According to PET-OMAD-S (machine-learned potential), the (001) surface of Ba2Se3 in P-1 (13.0 Å film) has a surface energy of 0.26 J/m2.
At the r2SCAN+SOC level, a ZrTiMoPd(110) slab in No. 216 (thickness t = 4.5 Å) shows a work function of 4.00 eV.